Calculated properties

* Y$_{2}$PdAg (P4/mmm), (110) surface plane, 19.8 Å slab: HISS (remark: doubtful) DOS within ~0.2 eV of E$_{F}$ 0.559 states/eV per atom
* B19 WIr (Pmma), (110) surface plane, 5.9 Å slab: r2SCAN surface energy σ 3.52 J/m^2
* Ru$_{3}$Pt$_{5}$Al$_{8}$ (Pm$\bar{3}$m): LDA formation enthalpy -0.91 eV/atom
* NbS$_{2}$ (R3m), 2D form, 1-layer-thick film: MACE-MPA-0 (machine-learned potential) (remark: doubtful: it includes the strain energy of another functional's geometry) formation enthalpy -0.99 eV/atom
* CaMgZn2Al2 (P-3m1): r2SCAN DOS within ~0.4 eV of E$_{F}$ 0.348 states/eV per atom
* Ta$_{3}$WC$_{3}$ (R3m): r²SCAN+SOC DOS within ~0.2 eV of E$_{F}$ 0.427 states/eV per atom
* Fe$_{5}$B$_{2}$Si (I4/mcm), Ag atom occupying a Si lattice site, 1 out of 4: PBEsol (remark: doubtful: it relaxed to a cell whose proportions differ from the given one's by over 8%) DOS within ~0.4 eV of E$_{F}$ 0.859 states/eV per atom, electron spin polarization in an energy window around E$_{F}$ -39.45 %, total spin magnetic moment of the cell 33.33 μ_B, highest spin magnetic moment among all atomic sites 1.980 μ_B
* BaLaPd2P2 (P-3m1), (11-20) surface, 4.2 Å film: PBEsol (remark: doubtful) DOS within ~0.2 eV of E$_{F}$ 1.144 states/eV per atom
* Ga$_{7}$AlAsSb$_{7}$ (R3m), neutral Al antisite on the Ga site (site 2 of 7), 48 atoms/cell: r2SCAN average outward breathing displacement of the defect's nearest neighbours 0.012 angstrom, greatest distance moved by any host atom 0.015 angstrom
* Fe$_{2}$Co$_{4}$Si$_{3}$Ge (Pmm2): r2SCAN (remark: doubtful: it includes the strain energy of another functional's geometry) formation enthalpy -0.21 eV/atom
* Sc5ZrAu4 (P4/mmm), (101) surface, 9.8 Å film: mBEEF electron work function 3.80 eV
* Ag$_{4}$Sn (I4/m), (110) surface plane, 4.6 Å slab: PET-MAD-S 1.6 (machine-learned potential) surface energy σ 1.02 J/m^2